Simulation summary

- Nb6WPt (I4/mmm), neutral Pt-on-W antisite, 32-atom cell: r²SCAN density of states within about 0.4 eV of the Fermi level 0.794 states/eV per atom
- epsilon-FeSi-type nickel monosilicide: vdW-DF3-opt2 density of states within about 0.4 eV of the Fermi level 0.347 states/eV per atom
- intermetallic Mg3ScZn8 (P3m1, no. 156), neutral Mg monovacancy (next to 4 Mg and 12 Zn), 36-atom simulation cell: HSE density of states within about 0.4 eV of the Fermi level 0.303 states/eV per atom
- Hf2Zr2N3 (hafnium zirconium nitride) (Cm, no. 8), N-site O (site 3 of 6), 1 in every 18 substituted: r²SCAN (remark: doubtful: this method may have relaxed the cell to another structure than the given one) density of states within about 0.4 eV of the Fermi level 0.406 states/eV per atom